Ba2SiSe5 in Cm, neutral Se-on-Si antisite, 32-atom cell, from the pure elements; r²SCAN (remark: doubtful: the cell, or its vacuum, may be too small for this result); defect formation enthalpy ΔHf: 2.85 eV
Sr₅TaSb₃O₁₅ in P3m1; GAM; mh* (harmonic average over directions): 1.657 m_e
RuRh2Ga3 in P-3m1, Au substituting for Ru, 16.7% Au; r²SCAN; lattice parameter along the a axis: 4.255 angstrom; unit cell dimension c: 10.43 angstrom; average distance from the dopant site to its 8 nearest neighbors: 2.709 angstrom; lattice volume change on a per-atom basis: 1.200 %
PdNiCu in I4mm, (110) facet, 3.7 Å film; r²SCAN; net magnetic moment μ: 0.41 Bohr magnetons per atom
In8Ga4Sb9P3 in Fmm2; LDA (remark: doubtful: it includes the strain energy of another functional's geometry); E_f: -0.12 eV/atom
YZnNiGe₂ in I-4m2, (100) facet, 6.0 Å film; r²SCAN; ⟨dNN⟩: 2.500 angstrom; film thickness (nucleus to nucleus): 4.961 angstrom; shortest interatomic contact: 2.285 angstrom
Ca₃Ni₄In₄, thin (001)-oriented layer, about 8 Å thick (on the ordered crystal's own axes), with Zn for the outermost In; r²SCAN; work function φ: 3.93 eV
zinc-blende AlP in F-43m, V substituting for Al, 1 in 27; LDA (remark: doubtful: it includes the strain energy of another functional's geometry); substitution energy E_sub: 1.97 eV
Nb4Mo3Ru2 in P-3m1, (0001) surface, 8.2 Å film; GGA-PBEsol; surface energy γ: 3.62 J m⁻²
Ca₃BSbO₃ in P6₃/mmc, Cl-for-O substitution, 1 in 18; GGA-PBEsol (remark: doubtful); net μ_spin per cell: 1 μB
CsScGeBr₆ in P312, (11-20) facet, 3.5 Å film; r²SCAN; calculated E_gap: 3.04 eV
W3MoSe3Te5 in P3m1, Sb substituting for W (next to 6 Se), 1 in 9; r2SCAN+rVV10; substitution energy E_sub: 2.89 eV
Pb₄SnTe₅ in I4/mmm, (100) facet, 4.5 Å film; GGA-PBEsol; ionization potential: 4.53 eV
Ba₂GaAl₄Si₃ in P-4m2, neutral Ga antisite on the Al site (site 2 of 3), 30-atom cell, from the pure elements; MACE-MPA-0 (machine-learned potential); defect formation enthalpy ΔHf: -0.08 eV
Co₂VSi₂ in I4/mmm; r²SCAN; density of states within about 0.4 eV of the Fermi energy: 0.691 states/eV per atom
Ta₃W in R-3m, neutral missing W atom, 32-atom cell, W-rich; r²SCAN; defect formation enthalpy ΔHf: 4.04 eV